Simulation summary

Formula	Symmetry	Method	Result
Pd-Cu-Ag compound Pd3Cu2Ag3	No. 71	DFT (r2SCAN)	V/N 14.9 A^3/atom
AlCs2F4H	No. 123	DFT (r2SCAN)	enthalpy of formation -2.85 eV/atom
strontium cerium sulfide (SrCe2S4)	No. 122	DFT (r2SCAN)	avg. Bader charge (Sr) 1.51 e; avg. Bader charge (Ce) 1.88 e; avg. Bader charge (S) -1.32 e
Dy-Tc compound DyTc2	No. 194	DFT (r2SCAN)	dysprosium 5d occupation number per atom 2.2; EF-referenced center of mass of the occupied Dy 5d partial DOS -2.12 eV; technetium 4d occupation number per atom 6.1; EF-referenced center of mass of the occupied Tc 4d partial DOS -2.40 eV
C24H32N6O2S4	No. 2	hybrid DFT (HSE06)	calculated minimum direct band gap 2.73 eV; calculated Eg (with SOC) 2.73 eV
FeZr2S4	Cm	DFT (r2SCAN)	rate of change of the band gap with pressure 2.8 meV/GPa; calculated slope of Eg versus the natural logarithm of volume -0.19 eV; calculated logarithmic volume derivative of the minimum direct bandgap -0.19 eV; d ln M/d ln V 1.04; bulk modulus 68.8 GPa
BaS2SeZr	No. 123	r2SCAN+rVV10 shifted to the HSE06 gap	calculated offset of the absorption onset above the band gap 0.43 eV; direct-transition absorption onset at α = 10 × 10⁴ cm⁻¹ 1.89 eV; α_direct at λ = 589 nm 18 per μm; ideal solar cell efficiency η (thickness L = 0.5 μm, direct absorption) 21.2 %
cesium protactinium uranium sulfide (Cs4PaU3S12)	No. 229	r2SCAN+rVV10	mean Bader atomic volume of cesium 34.6 Å3; mean Bader atomic volume of protactinium 18.6 Å3; mean Bader atomic volume of uranium 18.4 Å3; mean Bader atomic volume of sulfur 30.1 Å3
Pr-Sn compound PrSn3	No. 221	DFT (r2SCAN)	5d-projected local density of states at the Fermi level per eV per praseodymium atom 0.58; 5s-projected local density of states at the Fermi level per eV per tin atom 0.11; 5p-projected local density of states at the Fermi level per eV per tin atom 0.50
CsCoCl3	P63/mmc	r2SCAN+U+rVV10	bulk elastic modulus 22 GPa
warwickite-type BCoFeO4	-	r2SCAN+U	net magnetization 0.29 Bohr magnetons per atom
potassium hafnium chloride (K2HfCl8)	No. 12	r2SCAN+rVV10	mh* at 13° from [101] 4.8 mₑ; hole eff. mass (b direction) 8.4 mₑ; mh* at 14° from [10−1] 30 mₑ